Calculated properties

## HCFC-31 in P2_1, No. 4, at 4 GPa
HSE06+D3 results
lowest optical-branch frequency at the BZ center (negative for an imaginary mode): 88.19 cm-1

## gurimite (barium orthovanadate)
GGA-PBEsol results
lowest optical-branch frequency at the BZ center (negative for an imaginary mode): 29.16 cm-1
mean clamped-ion dielectric constant: 4.032
direction-averaged n(0): 2.008
Δn (n_e − n_o): 0.013

## Li2Ni3Ti in P4/mmm, No. 123
GGA-PBEsol results
lowest optical-branch frequency at the BZ center (negative for an imaginary mode): 120.2 cm-1

## ordered ZnTe0.5Se0.5 in Cm, No. 8
GGA-PBEsol results
lowest optical-branch frequency at the BZ center (negative for an imaginary mode): 35.35 cm-1

## Ta2Nb2TiN5 in P3m1, No. 156
GGA-PBEsol results
lowest optical-branch frequency at the BZ center (negative for an imaginary mode): 86.58 cm-1
basal-plane ρ_e-ph at room temperature: 25.34 micro-ohm cm
phonon-limited resistivity along the c axis at room temperature: 110.6 micro-ohm cm
total EPC strength λ: 0.240
average distance an electron travels between collisions at room temperature: 10.61 nm

## Al7N2P4As in R3m, No. 160, using the Ga7N2P4As cell parameters
PET-OMat-S (machine-learned potential) results
lowest optical-branch frequency at the BZ center (negative for an imaginary mode): 50.13 cm-1

## 1T-hafnium diselenide, at 1 GPa
HSE06+D3(BJ) results
lowest optical-branch frequency at the BZ center (negative for an imaginary mode): 113.5 cm-1

## IrCs2ClBr5 in I4mm, No. 107
r²SCAN results
lowest optical-branch frequency at the BZ center (negative for an imaginary mode): -86.22 cm-1

## K2NiF4-type MnSr2O4, under biaxial strain of +2.4% in the (100) plane
r²SCAN results
remark: not the ground state
lowest optical-branch frequency at the BZ center (negative for an imaginary mode): -158.5 cm-1

## D022 niobium trialuminide in I4/mmm, No. 139
optB88-vdW results
lowest optical-branch frequency at the BZ center (negative for an imaginary mode): 154.3 cm-1

## AlGa5N4As2 in P3m1, No. 156, using the Ga5AlN4P2 cell parameters
GGA-PBEsol results
lowest optical-branch frequency at the BZ center (negative for an imaginary mode): 31.16 cm-1

## PtPd2V in P4/mmm, No. 123, (100) in-plane biaxial strain of -2.4%, no out-of-plane cell relaxation
GGA-PBEsol results
lowest optical-branch frequency at the BZ center (negative for an imaginary mode): 133.2 cm-1

## YRhAuIn in Pmmm
GGA-PBEsol results
lowest optical-branch frequency at the BZ center (negative for an imaginary mode): 44.55 cm-1

## Cd2Au2YMg in P-3m1, No. 164, under biaxial strain of +1% in the (0001) plane
GGA-PBEsol results
lowest optical-branch frequency at the BZ center (negative for an imaginary mode): 50.59 cm-1

## Ca3SeC3 in Cmmm, No. 65
PBEsol+D4 results
lowest optical-branch frequency at the BZ center (negative for an imaginary mode): 45.48 cm-1

## Zn2Cd2SeTe3 in C2
Stillinger-Weber (force field) results
lowest optical-branch frequency at the BZ center (negative for an imaginary mode): 81.49 cm-1

## caesium dichlorobromide in R-3m, No. 166
HSE results
lowest optical-branch frequency at the BZ center (negative for an imaginary mode): 45.49 cm-1

## ordered Si0.5Ge0.5 in C2/m, No. 12
r²SCAN results
lowest optical-branch frequency at the BZ center (negative for an imaginary mode): 81.49 cm-1
mean phonon thermal conductivity κ_ph at a temperature of 300 K: 58.15 W/(m·K)
isotopically pure lattice thermal conductivity κ_pure at room temperature, averaged over x, y and z: 66.53 W/(m·K)

## WHfNa2O6 in R-3, No. 148
GGA-PBEsol results
remark: doubtful: two programs disagree under PBEsol
lowest optical-branch frequency at the BZ center (negative for an imaginary mode): 22.81 cm-1

## ZrMo2S3Te3 in P3m1, No. 156, using the Hf2ZrS3Te3 cell parameters
rVV10 results
lowest optical-branch frequency at the BZ center (negative for an imaginary mode): 13.42 cm-1

## ordered ScGa0.5Al0.5 in Pmma, No. 51
SevenNet-0 (machine-learned potential) results
remark: doubtful: it relaxed to a cell whose proportions differ from the given one's by over 8%
lowest optical-branch frequency at the BZ center (negative for an imaginary mode): -27.32 cm-1

## MoTa4 in R-3m, No. 166, +2.25% axial strain in the [11-20] direction
EAM (force field) results
lowest optical-branch frequency at the BZ center (negative for an imaginary mode): 111.4 cm-1

## A15 AuV3 in Pm-3n, No. 223, under biaxial strain of -0.8% in the (110) plane
PET-MAD-S 1.6 (machine-learned potential) results
lowest optical-branch frequency at the BZ center (negative for an imaginary mode): 74.95 cm-1

## AuK4RbSb2 in R-3m, No. 166
PBEsol+D3 results
lowest optical-branch frequency at the BZ center (negative for an imaginary mode): 36.28 cm-1

## NiV2 in Fmmm, No. 69, (010) in-plane biaxial strain of +2%, no out-of-plane cell relaxation
r²SCAN results
lowest optical-branch frequency at the BZ center (negative for an imaginary mode): 138.0 cm-1

## Sn3S4Se2 in P3m1
r²SCAN+rVV10 results
lowest optical-branch frequency at the BZ center (negative for an imaginary mode): 20.54 cm-1

## FeMn2Si in F-43m, No. 216
PET-OMat-S (machine-learned potential) results
remark: not the ground state
lowest optical-branch frequency at the BZ center (negative for an imaginary mode): 258.9 cm-1

## PdSrP in P-6m2, No. 187
AM05 results
lowest optical-branch frequency at the BZ center (negative for an imaginary mode): 114.3 cm-1

## BiSnIn2Co in P3m1, No. 156
GGA-PBEsol results
lowest optical-branch frequency at the BZ center (negative for an imaginary mode): 57.06 cm-1

## ZrSc2Zn in P4/mmm, No. 123
GGA-PBEsol results
lowest optical-branch frequency at the BZ center (negative for an imaginary mode): 124.0 cm-1
basal-plane ρ_e-ph at room temperature: 62.37 micro-ohm cm
phonon-limited resistivity along the c axis at room temperature: 82.17 micro-ohm cm
total EPC strength λ: 0.751
average distance an electron travels between collisions at room temperature: 2.441 nm

## AgLaMg4 in P4/mmm, No. 123
WC results
lowest optical-branch frequency at the BZ center (negative for an imaginary mode): 67.03 cm-1

## InAl2Rh in I-4m2, No. 119
MACE-MPA-0 (machine-learned potential) results
lowest optical-branch frequency at the BZ center (negative for an imaginary mode): 66.23 cm-1